DFT results

PBEsol predicts that SrVZnF6 in No. 149 has a B0 of 72 GPa. PBEsol+SOC gives Ta2Co3Au2 (0001) in No. 166 (d_slab = 13.3 Å) an average DOS within approximately ±0.2 eV of the Fermi level of 0.871 states/eV per atom, a maximum site-projected spin moment of 0.920 μB and a maximum absolute local orbital moment of 0.073 μB. LDA gives MgGeN2 (110) in No. 122 (d_slab = 6.6 Å) an E_vac − E_CBM of 3.67 eV. SG4 predicts that RhPt2Al4 in C2/m has an atomic volume of 15.0 Å³ per atom. HSE06 predicts that a neutral vacant nitrogen site (VN) (site 6 of 8) in ZnN6 in No. 5 (supercell size: 42 atoms) has an average outward displacement of the defect's nearest neighbors of -0.552 Å and a largest displacement magnitude among host-lattice atoms of 1.215 Å. AM05 gives Au5Cu in P4/mmm an atomic volume of 16.3 Å³ per atom. r²SCAN gives FeCo2Ni in No. 99 a calculated band-gap energy of 0.00 eV. rVV10 predicts that a neutral vanadium antisite on the molybdenum site (site 1 of 2) in VMo2NbS8 in No. 8 (supercell size: 24 atoms) has an average DOS within approximately ±0.4 eV of the Fermi level of 0.600 states/eV per atom, a spin polarisation near the Fermi level of -5.17 %, a total magnetic moment per cell of 1.71 μB and a maximum site-projected spin moment of 0.481 μB.